Calculated properties

Crystal & System & Theory & Remark & Result \\
\hline
thermal ALD of CoSi2 on Si-terminated CoSi2(111) from Co(CO)3(NO), then SiCl4, then H2 & doses: 10 Pa for 2 s then 100 Pa for 10 s then 100 Pa for 10 s, with 5 s purges & a mean-field microkinetic model on rev-vdW-DF2 (worse than guessing on published processes) & this model missed its lab check; the model has no sink for the precursor's carbon, so any that stays limits growth; saturation is unsure, as dense layers rebuild the surface; no growth of CoSi2, with solid SiO2 favoured; that may be false, as this functional puts deposition too far uphill & net GPC (Co, 200 °C) 0.0061 atoms/nm²; net GPC (Si, 200 °C) 0.0053 atoms/nm²; net GPC (Co, 300 °C) 0.095 atoms/nm² \\
Co(CO)$_{3}$(NO)/O$_{3}$ thermal ALD process for Co on Co(0001) & doses: 10 Pa for 2 s then 100 Pa for 10 s, with 5 s purges & a mean-field microkinetic model on RPBE//rev-vdW-DF2 (worse than guessing on published processes) & this model missed its lab check; the growth of metal is probably false, as such processes give oxides; the model has no sink for the precursor's carbon, so any that stays limits growth; self-limited growth; not yet steady & net GPC (Co, 200 °C) 2.5 atoms/nm² \\